Calculated properties

[optB88-vdW//rev-vdW-DF2] the reaction Si2H6* → SiH3SiH2* + H* on Si-terminated NbSi2(10-12) precovered with 7.8 CH3O per nm², 1.53 nm² cell (remark: the same calculation in rev-vdW-DF2 missed its lab check on clean surfaces' barriers; the surface itself rearranges; the barrier may be far too high, as the top wasn't joined to the reactant; no saddle, as the path falls straight to the products): energy of the proposed path's top relative to the gas-phase reactant = 0.91 eV